At the rev-vdW-DF2 level, the reaction Ta(N(CH3)2)3(NH)* → Ta(N(CH3)2)2(NH)* + N(CH3)2* on N-terminated ε-TaN(10-11) (remark: this method puts whole depositions too far uphill) shows a reaction energy for separately adsorbed reactants and products of -0.90 eV.
According to RPBE//rev-vdW-DF2, the reaction SiCl2F* → SiCl2* + F* on Ni-terminated δ-Ni2Si(100) (axes b < a < c) (remark: not checked against measurements) has a reaction energy for separately adsorbed reactants and products of 0.65 eV.
At the ωB97M-V//r2SCAN+rVV10 level, the reaction O-H* + Hf(NMe2)4 → O-Hf(NMe2)3* + HNMe2 (Hf(NMe2)4 = tetrakis(dimethylamido)hafnium) at a full inhibitor layer of butanethiol (bound by BuSH + OH* → C4H9S* + H2O; 3.3 per nm²) on amorphous HfO₂ with 6.7 OH/nm² (supercell area of 1.19 nm²) (remark: not checked against measurements; one patch of a glass that a learned potential made) shows an adsorbed-product state energy with respect to the isolated reactants of -1.11 eV and a reaction energy between isolated reactants and isolated products of -1.32 eV.
At the r2SCAN+rVV10 level, the reaction Ru(tmm)(CO)3 → Ru(tmm)(CO)2* + CO* (Ru(tmm)(CO)3 = tricarbonyl(trimethylenemethane)ruthenium) at a full inhibitor layer of ethanethiol (bound by EtSH → C2H5S* + ½ H2; 5.0 per nm²), less one molecule per cell, on clean TiN(100) (supercell area of 1.78 nm²) (remark: not checked against measurements) shows an adsorbed-product state energy with respect to the isolated reactants of -0.26 eV.